When a Zn_Al center in Ba2AlTaO6 in P4/mmm (1 in 4) is calculated with r²SCAN+D3(BJ) (remark: doubtful: it includes the strain energy of another functional's geometry), the energy of substitution is 5.00 eV.
We ran HSE06@PBE on a nanosheet of BiSbS2I2 in Pmc2_1 (1 layer) and found that its calculated bandgap is 2.44 eV.
When an O_i⁰ center in ZnSnN2 in P-6m2 (32-atom cell) is calculated with DFT-PBE, the D(E) averaged from about 0.4 eV below to about 0.4 eV above E_F is 0.106 states/eV per atom.
When an Al_Sn center in wurtzite SnC (under -0.75% of biaxial strain in the (0001) plane, 1 in 18) is calculated with DFT-PBE, the cell length a is 3.564 Å, the unit-cell edge length c is 5.866 Å, the doped-site bond distance d_avg, averaged over the 4 nearest neighbours is 2.066 Å and the volume change per atom is -0.486 %.